DFT results

r²SCAN predicts that tetragonal KFe4N4(310) in I4/m has a surface energy of 1.1 J/m².

r²SCAN gives orthorhombic ordered AuGa1.5Al0.5(311) in C2221 a surface energy of 0.9 J/m².

r²SCAN predicts that cubic TiTaCo6 in Fm-3m has a bulk modulus of 235 GPa.

r²SCAN gives cubic Rb4SiCl3 in I-43m a shear modulus of 7 GPa and a Young's modulus of 17 GPa.

r²SCAN predicts that Cu3In in C2/m (no spin) has an energy of formation of 0.0 eV per atom.

r²SCAN predicts that cubic MgBeSi in F-43m has a net moment of 0.0 μB per atom.

r²SCAN predicts that Cr3Ni3Pd in P4/mmm (remark: the magnetic order is undecided) has a largest atomic moment of 2.84 μB, a magnetisation of 0.13 T, a size of the spin polarisation at Fermi level of 23 % and a lead of parallel spins over the best other order of -290 meV per magnetic atom.

r²SCAN gives orthorhombic Mn3Pb(130) in Cmcm a work function of 3.9 eV.